When Y2Zn7Al (space group P-4m2, #115) is calculated with r2SCAN meta-GGA, the total magnetic moment per atom is 0.00 Bohr magnetons per atom.